Simulation summary

| crystal | system | method | remark | result |
|---|---|---|---|---|
| antiparallel SnSe2 homobilayer with the stacking sequence AbC AcB | at -2% biaxial strain, sites lettered from the bottom, anions in capitals | DFT (LDA) | not checked against measurements | interlayer spacing between the facing atomic planes 2.799 Å; electrostatic potential step (vacuum above minus below) 28.1 mV; interlayer shear mode of rigid layers 19.6 cm-1; interlayer breathing mode of rigid layers 29.5 cm-1; mean electrostatic potential at the upper layer's atoms minus the lower's 35.5 mV |
| untwisted double-layer WS2 with staggered AbA BcB stacking order | under a vertical pressure of 8 GPa, sites lettered from the bottom, anions in capitals | DFT (LDA) | not checked against measurements | interlayer spacing between the facing atomic planes 2.477 Å; electrostatic potential step (vacuum above minus below) -172.9 mV; interlayer shear mode of rigid layers 36.6 cm-1; interlayer breathing mode of rigid layers 60.7 cm-1; splitting of the top two valence bands at K 216 meV; mean electrostatic potential at the upper layer's atoms minus the lower's -170.9 mV |
| AbBcA BaCcB structure of bilayer α-In2Se3 with octahedral sides in and tetrahedral sides out | under a vertical pressure of 1 GPa, sites lettered from the bottom, anions in capitals | rev-vdW-DF2 | not checked against measurements; a layer's own planes slip at some shifts, so it may keep its form only by symmetry; sensitive to the choice of valence shells | interlayer spacing between the facing atomic planes 2.767 Å |
| untwisted double-layer WSe2 with staggered AbA BcB stacking order | under a vertical pressure of 8 GPa, sites lettered from the bottom, anions in capitals | rev-vdW-DF2 | not checked against measurements; sensitive to the choice of valence shells | interlayer spacing between the facing atomic planes 2.672 Å |
| a bilayer of MoSSe (Se-Mo-S from the bottom) on WSe2 in AbA BaB stacking | sites lettered from the bottom, anions in capitals, strained to a common lattice | r2SCAN+rVV10 | not checked against measurements | interlayer spacing between the facing atomic planes 3.279 Å; electrostatic potential step (vacuum above minus below) -763.0 mV; interlayer shear mode of rigid layers 17.0 cm-1; interlayer breathing mode of rigid layers 29.2 cm-1; electron transfer from the lower layer to the upper 0.93 ×10¹² cm⁻² |
| antiparallel HfS2 homobilayer with the stacking sequence AbC AcB | under a vertical pressure of 8 GPa, sites lettered from the bottom, anions in capitals | optB86b-vdW | not checked against measurements; sensitive to the choice of valence shells | interlayer spacing between the facing atomic planes 2.491 Å |
| vdW bilayer with a WSe2 lower layer and a WSSe upper layer (inner Se, central W, outer S) stacked AbA BaB | sites lettered from the bottom, anions in capitals, strained to a common lattice | r2SCAN+rVV10 | not checked against measurements | interlayer spacing between the facing atomic planes 3.286 Å; electrostatic potential step (vacuum above minus below) -702.8 mV; interlayer shear mode of rigid layers 15.5 cm-1; interlayer breathing mode of rigid layers 26.4 cm-1; electron transfer from the lower layer to the upper -0.08 ×10¹² cm⁻² |
| antiparallel HfSe2 homobilayer with the stacking sequence AbC AcB | under a vertical pressure of 1 GPa, sites lettered from the bottom, anions in capitals | r2SCAN+rVV10 | not checked against measurements | interlayer spacing between the facing atomic planes 3.057 Å; electrostatic potential step (vacuum above minus below) 70.6 mV; interlayer shear mode of rigid layers 14.0 cm-1; interlayer breathing mode of rigid layers 32.4 cm-1; mean electrostatic potential at the upper layer's atoms minus the lower's 58.2 mV; electron transfer from the lower layer to the upper -1.67 ×10¹² cm⁻² |
| H-MoSTe/WSe2 van der Waals bilayer (AbA BaB, upper layer ordered S-Mo-Te from the interface) | sites lettered from the bottom, anions in capitals, strained to a common lattice | optB86b-vdW | not checked against measurements; sensitive to the choice of valence shells | interlayer spacing between the facing atomic planes 3.096 Å |
| bilayer of α-In2Se3-type Ga2S3 (fourfold side down) on α-In2Se3-type Ga2S3 (fourfold side up) in AcBbA BaAcB stacking | sites lettered from the bottom, anions in capitals | optB86b-vdW | not checked against measurements; sensitive to the choice of valence shells | interlayer spacing between the facing atomic planes 3.176 Å |
| untwisted double-layer MoS2 with staggered AbA BcB stacking order | under a vertical pressure of 1 GPa, sites lettered from the bottom, anions in capitals | DFT (LDA) | not checked against measurements | interlayer spacing between the facing atomic planes 2.786 Å; electrostatic potential step (vacuum above minus below) -101.4 mV; interlayer shear mode of rigid layers 30.0 cm-1; interlayer breathing mode of rigid layers 45.3 cm-1; splitting of the top two valence bands at K 114 meV; mean electrostatic potential at the upper layer's atoms minus the lower's -98.0 mV |
| antiparallel PtSe2 homobilayer with the stacking sequence AbC AcB | at -2% biaxial strain, sites lettered from the bottom, anions in capitals | optB86b-vdW | not checked against measurements; sensitive to the choice of valence shells | interlayer spacing between the facing atomic planes 2.891 Å |
| untwisted double-layer MoSe2 with staggered AbA BcB stacking order | at -4% biaxial strain, sites lettered from the bottom, anions in capitals | rev-vdW-DF2 | not checked against measurements; sensitive to the choice of valence shells | interlayer spacing between the facing atomic planes 3.233 Å |
| antiparallel ZrSe2 homobilayer with the stacking sequence AbC AcB | at -4% biaxial strain, sites lettered from the bottom, anions in capitals | DFT (LDA) | not checked against measurements; rough, as the gap is nearly or fully closed | interlayer spacing between the facing atomic planes 2.894 Å; electrostatic potential step (vacuum above minus below) 36.7 mV; interlayer shear mode of rigid layers 13.6 cm-1; interlayer breathing mode of rigid layers 36.7 cm-1; mean electrostatic potential at the upper layer's atoms minus the lower's 7.2 mV |
| bilayer of PtSSe (S-Pt-Se from the bottom) on H-MoTe2 in AbA BcA stacking | sites lettered from the bottom, anions in capitals, strained to a common lattice | rev-vdW-DF2 | not checked against measurements; sensitive to the choice of valence shells | interlayer spacing between the facing atomic planes 2.943 Å |
| bilayer of WSSe (S-W-Se from the bottom) on WSSe (Se-W-S from the bottom) in AbA BaB stacking | sites lettered from the bottom, anions in capitals | r2SCAN+rVV10 | not checked against measurements | interlayer spacing between the facing atomic planes 3.121 Å; interlayer shear mode of rigid layers 15.3 cm-1; interlayer breathing mode of rigid layers 28.3 cm-1 |